Calculated properties

* CoIn5 (space group I4/mcm), (100) surface, 6.9 Å film: GGA-PBEsol ⟨dNN⟩ 2.619 angstrom, film thickness t from the outermost nuclear positions 5.929 angstrom, smallest interatomic separation 2.565 angstrom